Q: What does GGA-PBEsol give for yttrium titanium nitride (YTi3N4) (P6_3/mmc)?
A: The single-crystal elastic constant C33 is 491.9 GPa, the single-crystal elastic constant C44 is 188.1 GPa, the Poisson's ratio (Voigt–Reuss–Hill average) is 0.223, the polycrystalline longitudinal elastic wave velocity v_l is 9.187 km/s, the polycrystalline transverse sound velocity is 5.484 km/s and the Debye temperature from elastic wave velocities is 831.0 K.

Task: estimate the r²SCAN result for Cd3Zn3S2Se4 (P3m1).
Answer: single-crystal elastic constant C33 114.5 GPa, single-crystal elastic constant C44 16.76 GPa, Poisson's ratio (Voigt–Reuss–Hill average) 0.344, polycrystalline longitudinal elastic wave velocity v_l 4.144 km/s, polycrystalline transverse sound velocity 2.019 km/s and Debye temperature from elastic wave velocities 232.5 K

Q: What does r²SCAN give for La6Co2Pt (P-31m)?
A: The single-crystal elastic constant C33 is 29.17 GPa, the single-crystal elastic constant C44 is 3.11 GPa, the Poisson's ratio (Voigt–Reuss–Hill average) is 0.361, the polycrystalline longitudinal elastic wave velocity v_l is 2.241 km/s, the polycrystalline transverse sound velocity is 1.044 km/s and the Debye temperature from elastic wave velocities is 108.9 K.

Q: What does r²SCAN give for Ba5Ga6 (P-6m2)?
A: The single-crystal elastic constant C33 is 55.76 GPa, the single-crystal elastic constant C44 is 16.74 GPa, the Poisson's ratio (Voigt–Reuss–Hill average) is 0.239, the polycrystalline longitudinal elastic wave velocity v_l is 3.206 km/s, the polycrystalline transverse sound velocity is 1.878 km/s and the Debye temperature from elastic wave velocities is 197.9 K.

Task: estimate the r²SCAN result for barium lanthanum titanium carbide (BaLaTi2C5) (P4/mmm).
Answer: single-crystal elastic constant C33 160.0 GPa, single-crystal elastic constant C44 55.83 GPa, Poisson's ratio (Voigt–Reuss–Hill average) 0.297, polycrystalline longitudinal elastic wave velocity v_l 6.283 km/s, polycrystalline transverse sound velocity 3.377 km/s and Debye temperature from elastic wave velocities 446.6 K

Task: estimate the HSE result for the Nb-Mo-Al compound Nb3Mo2Al (P4/mmm).
Answer: single-crystal elastic constant C33 308.7 GPa, single-crystal elastic constant C44 71.86 GPa, Poisson's ratio (Voigt–Reuss–Hill average) 0.309, polycrystalline longitudinal elastic wave velocity v_l 6.186 km/s, polycrystalline transverse sound velocity 3.251 km/s and Debye temperature from elastic wave velocities 424.2 K

Task: estimate the r²SCAN result for barium copper zinc germanide (BaCuZnGe2) (I-4m2).
Answer: single-crystal elastic constant C33 95.96 GPa, single-crystal elastic constant C44 53.99 GPa, Poisson's ratio (Voigt–Reuss–Hill average) 0.235, polycrystalline longitudinal elastic wave velocity v_l 4.315 km/s, polycrystalline transverse sound velocity 2.540 km/s and Debye temperature from elastic wave velocities 305.1 K

Task: estimate the r²SCAN result for the Nb-Ru-Ni-Al compound Nb4Ru2NiAl9 (P4mm).
Answer: single-crystal elastic constant C33 206.2 GPa, single-crystal elastic constant C44 96.05 GPa, Poisson's ratio (Voigt–Reuss–Hill average) 0.307, polycrystalline longitudinal elastic wave velocity v_l 6.471 km/s, polycrystalline transverse sound velocity 3.416 km/s and Debye temperature from elastic wave velocities 459.0 K

Task: estimate the HSE result for the Ti-Ru compound Ti5Ru3 (P4/mmm).
Answer: single-crystal elastic constant C33 339.9 GPa, single-crystal elastic constant C44 92.09 GPa, Poisson's ratio (Voigt–Reuss–Hill average) 0.271, polycrystalline longitudinal elastic wave velocity v_l 6.700 km/s, polycrystalline transverse sound velocity 3.757 km/s and Debye temperature from elastic wave velocities 507.0 K

Q: What does GGA-PBEsol give for hafnium niobium nitride (HfNb3N2) (P4mm)?
A: The single-crystal elastic constant C33 is 396.2 GPa, the single-crystal elastic constant C44 is 86.78 GPa, the Poisson's ratio (Voigt–Reuss–Hill average) is 0.289, the polycrystalline longitudinal elastic wave velocity v_l is 6.031 km/s, the polycrystalline transverse sound velocity is 3.288 km/s and the Debye temperature from elastic wave velocities is 459.3 K.

Task: estimate the GGA-PBEsol result for Ca4Ag4Bi3Sb (I4mm).
Answer: single-crystal elastic constant C33 80.94 GPa, single-crystal elastic constant C44 18.98 GPa, Poisson's ratio (Voigt–Reuss–Hill average) 0.310, polycrystalline longitudinal elastic wave velocity v_l 3.256 km/s, polycrystalline transverse sound velocity 1.707 km/s and Debye temperature from elastic wave velocities 192.9 K

Q: What does GGA-PBEsol give for potassium lanthanum tin oxide (KLaSn2O6) (P4/mmm)?
A: The single-crystal elastic constant C33 is 301.0 GPa, the single-crystal elastic constant C44 is 76.72 GPa, the Poisson's ratio (Voigt–Reuss–Hill average) is 0.264, the polycrystalline longitudinal elastic wave velocity v_l is 6.573 km/s, the polycrystalline transverse sound velocity is 3.720 km/s and the Debye temperature from elastic wave velocities is 518.6 K.

Q: What does HSE give for copper aluminum gallium oxide (Cu2AlGaO4) (R-3m)?
A: The single-crystal elastic constant C33 is 541.9 GPa, the single-crystal elastic constant C44 is 32.01 GPa, the Poisson's ratio (Voigt–Reuss–Hill average) is 0.321, the polycrystalline longitudinal elastic wave velocity v_l is 6.903 km/s, the polycrystalline transverse sound velocity is 3.544 km/s and the Debye temperature from elastic wave velocities is 540.2 K.

Q: What does r²SCAN give for BaCe4Y4 (I4/mmm)?
A: The single-crystal elastic constant C33 is 42.96 GPa, the single-crystal elastic constant C44 is 32.97 GPa, the Poisson's ratio (Voigt–Reuss–Hill average) is 0.239, the polycrystalline longitudinal elastic wave velocity v_l is 3.038 km/s, the polycrystalline transverse sound velocity is 1.778 km/s and the Debye temperature from elastic wave velocities is 183.8 K.

Task: estimate the GGA-PBEsol result for BeAg2GeS4 (I-42m).
Answer: single-crystal elastic constant C33 123.6 GPa, single-crystal elastic constant C44 34.40 GPa, Poisson's ratio (Voigt–Reuss–Hill average) 0.340, polycrystalline longitudinal elastic wave velocity v_l 4.883 km/s, polycrystalline transverse sound velocity 2.407 km/s and Debye temperature from elastic wave velocities 300.5 K

Task: estimate the rVV10 result for silver iridium iodide (Ag2IrI6) (R-3).
Answer: single-crystal elastic constant C33 28.42 GPa, single-crystal elastic constant C44 6.77 GPa and Poisson's ratio (Voigt–Reuss–Hill average) 0.346

Q: What does GGA-PBEsol give for the Hf-Zn compound Hf6Zn7 (R-3m)?
A: The single-crystal elastic constant C33 is 198.4 GPa, the single-crystal elastic constant C44 is 58.13 GPa, the Poisson's ratio (Voigt–Reuss–Hill average) is 0.284, the polycrystalline longitudinal elastic wave velocity v_l is 4.169 km/s, the polycrystalline transverse sound velocity is 2.291 km/s and the Debye temperature from elastic wave velocities is 296.8 K.

Q: What does GGA-PBEsol give for the Sc-Ga-Al compound Sc2GaAl3 (R-3m)?
A: The single-crystal elastic constant C33 is 182.7 GPa, the single-crystal elastic constant C44 is 73.63 GPa, the Poisson's ratio (Voigt–Reuss–Hill average) is 0.193, the polycrystalline longitudinal elastic wave velocity v_l is 7.036 km/s, the polycrystalline transverse sound velocity is 4.340 km/s and the Debye temperature from elastic wave velocities is 549.5 K.

Task: estimate the WC result for the Mg-Y-Al compound Mg2Y3Al (P-3m1).
Answer: single-crystal elastic constant C33 120.3 GPa, single-crystal elastic constant C44 26.33 GPa, Poisson's ratio (Voigt–Reuss–Hill average) 0.260, polycrystalline longitudinal elastic wave velocity v_l 4.915 km/s, polycrystalline transverse sound velocity 2.798 km/s and Debye temperature from elastic wave velocities 316.1 K

Q: What does GGA-PBEsol give for Hf6NO (R-3)?
A: The single-crystal elastic constant C33 is 261.4 GPa, the single-crystal elastic constant C44 is 98.84 GPa, the Poisson's ratio (Voigt–Reuss–Hill average) is 0.271, the polycrystalline longitudinal elastic wave velocity v_l is 4.492 km/s, the polycrystalline transverse sound velocity is 2.516 km/s and the Debye temperature from elastic wave velocities is 325.2 K.

Q: What does GGA-PBEsol give for the Ir-Co-Al compound IrCo4Al5 (P4/mmm)?
A: The single-crystal elastic constant C33 is 342.4 GPa, the single-crystal elastic constant C44 is 145.9 GPa, the Poisson's ratio (Voigt–Reuss–Hill average) is 0.252, the polycrystalline longitudinal elastic wave velocity v_l is 6.766 km/s, the polycrystalline transverse sound velocity is 3.894 km/s and the Debye temperature from elastic wave velocities is 566.9 K.

Q: What does GGA-PBEsol give for sodium scandium sulfide (NaScS2) (P6_3/mmc)?
A: The single-crystal elastic constant C33 is 95.66 GPa, the single-crystal elastic constant C44 is 21.24 GPa, the Poisson's ratio (Voigt–Reuss–Hill average) is 0.263, the polycrystalline longitudinal elastic wave velocity v_l is 5.946 km/s, the polycrystalline transverse sound velocity is 3.370 km/s and the Debye temperature from elastic wave velocities is 412.0 K.

Q: What does GGA-PBEsol give for mercury magnesium telluride (HgMgTe2) (P6_3mc)?
A: The single-crystal elastic constant C33 is 58.78 GPa, the single-crystal elastic constant C44 is 10.21 GPa, the Poisson's ratio (Voigt–Reuss–Hill average) is 0.356, the polycrystalline longitudinal elastic wave velocity v_l is 3.063 km/s, the polycrystalline transverse sound velocity is 1.447 km/s and the Debye temperature from elastic wave velocities is 149.6 K.

Task: estimate the r²SCAN result for chalcopyrite MgGeAs2 (0.5 GPa).
Answer: single-crystal elastic constant C33 76.18 GPa, single-crystal elastic constant C44 42.31 GPa, Poisson's ratio (Voigt–Reuss–Hill average) 0.297, polycrystalline longitudinal elastic wave velocity v_l 4.925 km/s, polycrystalline transverse sound velocity 2.647 km/s and Debye temperature from elastic wave velocities 303.1 K

Q: What does GGA-PBEsol give for the Fe-Cu-Ga compound FeCu2Ga3 (P4/mmm)?
A: The single-crystal elastic constant C33 is 181.2 GPa, the single-crystal elastic constant C44 is 71.76 GPa, the Poisson's ratio (Voigt–Reuss–Hill average) is 0.334, the polycrystalline longitudinal elastic wave velocity v_l is 4.956 km/s, the polycrystalline transverse sound velocity is 2.473 km/s and the Debye temperature from elastic wave velocities is 355.4 K.

Q: What does vdW-DF2 give for PAt3 (R-3) (in the AsAt3 lattice)?
A: The single-crystal elastic constant C33 is 11.95 GPa, the single-crystal elastic constant C44 is 4.40 GPa and the Poisson's ratio (Voigt–Reuss–Hill average) is 0.273.

Task: estimate the GGA-PBEsol result for LaPt5As (P4/mmm).
Answer: single-crystal elastic constant C33 256.0 GPa, single-crystal elastic constant C44 34.82 GPa, Poisson's ratio (Voigt–Reuss–Hill average) 0.395, polycrystalline longitudinal elastic wave velocity v_l 3.830 km/s, polycrystalline transverse sound velocity 1.599 km/s and Debye temperature from elastic wave velocities 207.3 K

Q: What does GGA-PBEsol give for the Ba-Pt-Ni compound Ba2PtNi3 (R-3m)?
A: The single-crystal elastic constant C33 is 144.3 GPa, the single-crystal elastic constant C44 is 29.88 GPa, the Poisson's ratio (Voigt–Reuss–Hill average) is 0.354, the polycrystalline longitudinal elastic wave velocity v_l is 3.684 km/s, the polycrystalline transverse sound velocity is 1.751 km/s and the Debye temperature from elastic wave velocities is 223.8 K.

Task: estimate the r²SCAN result for IrNiCu3Al5 (P4mm).
Answer: single-crystal elastic constant C33 177.4 GPa, single-crystal elastic constant C44 118.8 GPa, Poisson's ratio (Voigt–Reuss–Hill average) 0.332, polycrystalline longitudinal elastic wave velocity v_l 5.701 km/s, polycrystalline transverse sound velocity 2.856 km/s and Debye temperature from elastic wave velocities 408.0 K

Q: What does GGA-PBEsol give for vanadium ruthenium germanide (V5RuGe2) (P-4m2)?
A: The single-crystal elastic constant C33 is 442.1 GPa, the single-crystal elastic constant C44 is 109.9 GPa, the Poisson's ratio (Voigt–Reuss–Hill average) is 0.265, the polycrystalline longitudinal elastic wave velocity v_l is 6.924 km/s, the polycrystalline transverse sound velocity is 3.915 km/s and the Debye temperature from elastic wave velocities is 552.0 K.

Q: What does r²SCAN give for osmium aluminum boride (OsAl2B2) (P4/mbm) (in the FeAl2B2 lattice)?
A: The single-crystal elastic constant C33 is 518.5 GPa, the single-crystal elastic constant C44 is 118.2 GPa, the Poisson's ratio (Voigt–Reuss–Hill average) is 0.275, the polycrystalline longitudinal elastic wave velocity v_l is 7.921 km/s, the polycrystalline transverse sound velocity is 4.414 km/s and the Debye temperature from elastic wave velocities is 691.0 K.

Q: What does GGA-PBEsol give for the Pd-Cu compound Pd5Cu (P-6m2)?
A: The single-crystal elastic constant C33 is 310.5 GPa, the single-crystal elastic constant C44 is 36.98 GPa, the Poisson's ratio (Voigt–Reuss–Hill average) is 0.377, the polycrystalline longitudinal elastic wave velocity v_l is 4.790 km/s, the polycrystalline transverse sound velocity is 2.131 km/s and the Debye temperature from elastic wave velocities is 296.0 K.